We ran GGA-PBEsol on Al4B4Sb5As3 in P3m1 and found that its calculated band gap is 0.00 eV.
When Ta3Nb5N8 in P3m1 (+0.5% uniaxial strain along [0001]) is calculated with GGA-PBEsol, the calculated band gap is 0.00 eV.
When SnGe2SeTe2 in P-3m1 is calculated with HSE, the calculated band gap is 0.17 eV.
We ran WC on ZrTa2 in Fd-3m and found that its calculated band gap is 0.00 eV.
When KCo2Ga9 in P6/mmm is calculated with DFT-LDA, the calculated band gap is 0.00 eV.
We ran GGA-PBE on ZrNb6N7 in R-3m and found that its calculated band gap is 0.00 eV.
When germanium nitride (Ge3N4) in I-43d is calculated with PBE0, the calculated band gap is 3.68 eV.
We ran PBE0@PBE on InAlO3 in R3c and found that its calculated band gap is 4.53 eV.
Experiment gives CuInGeSe4 (tetragonal) a band gap of 1.23 eV. When CuInGeSe4 in I-4 is calculated with GGA-PBEsol, the calculated band gap is 0.59 eV.
When unstrained InS (orthorhombic, Pnnm) is measured, the band gap is 2.07 eV (4.2 K). When InS in C2/m (+1% biaxial strain in the (001) plane) is calculated with r2SCAN0, the calculated band gap is 2.12 eV.
Experimentally, SiO2 (phase not stated) has a band gap of 9.2 eV. We ran HSE06@PBE on silica (SiO2) in P6322 and found that its calculated band gap is 7.24 eV.
We ran HSE06@PBE on SnGe5Si10 in P1 and found that its calculated band gap is 0.97 eV.